First-principles data

Calculations on Rb2NaUSe4 [P2/m] with r2SCAN+rVV10 shifted to the HSE06 gap yield a static refractive index n(0) of 2.30, a high-frequency relative permittivity of 5.28, a RI at 589 nm of 2.56, a birefringence in the long-wavelength limit of 0.293, an optical anisotropy Δn (589 nm) of 0.471 and a direct absorption edge (α = 1 μm⁻¹) of 1.89 eV.

Calculations on HgCs2Br4 [P21/c] with r2SCAN+rVV10 shifted to the HSE06 gap yield a static refractive index n(0) of 1.81, a high-frequency relative permittivity of 3.27, a RI at 589 nm of 1.86, a birefringence in the long-wavelength limit of 0.037, an optical anisotropy Δn (589 nm) of 0.039 and an Abbe's number of 19.